Crystal, System, Functional, Remark, Thermodynamic charge-state transition energy (+5/+3) measured from the valence band top of amorphous InGaZn₄O₇ [eV]
C on O's site with added H near the interface of amorphous HfO2 on amorphous InGaZn4O7, 3.7 Å into the amorphous InGaZn4O7 from interface 1, TASK, one site in one model; one charge is only metastable; the glass itself may hold the carrier; the passivant doesn't stay bonded at the defect; includes a wider rearrangement of the stack; an unsure charge correction; the same calculation in HSE06 missed its lab check, 2.50